Simulation summary

When Pt2Mo-type VNi2 (space group Immm, no. 71) is calculated with AM05, the density of states within about 0.2 eV of the Fermi level is 0.868 states/eV per atom and the mean Fermi velocity is 3.453 10⁵ m/s.